DFT results

Task: estimate the HSE06 hybrid DFT result for n-type conduction in KNdTe2 in R-3m, #166.
Answer: Seebeck coefficient at 900 K (doping 1e+18 per cm³) -670 μV/K, Seebeck coefficient at 900 K (doping 1e+19 per cm³) -472 μV/K, Seebeck coefficient at 900 K (doping 1e+20 per cm³) -278 μV/K and Seebeck coefficient at 900 K (doping 1e+21 per cm³) -112 μV/K

Q: What does r2SCAN meta-GGA give for the XPS Rh 3d signal of Ba4NiRh2Zn in P-6m2, #187 (reference: rhodium, in space group 225)?
A: The binding energy from the Fermi level is 306.35 eV, the binding energy shift is -0.85 eV, the initial state part of the shift is -1.19 eV and the screening part of the shift is 0.34 eV.

Q: What does HSE06 + spin-orbit coupling give for n-type conduction in BiGa2BO6 in C2/c, #15?
A: The highest power factor over relaxation time (300 K) is 9.7 ×10¹⁰ W/(m K² s), the highest power factor over relaxation time (600 K) is 19 ×10¹⁰ W/(m K² s) and the highest power factor over relaxation time (900 K) is 22 ×10¹⁰ W/(m K² s).

Task: estimate the r2SCAN meta-GGA result for Li2Ba2US5 in C2/m, #12.
Answer: mean phonon frequency (Li) 340 cm-1, mean phonon frequency (Ba) 85 cm-1, mean phonon frequency (U) 101 cm-1 and mean phonon frequency (S) 205 cm-1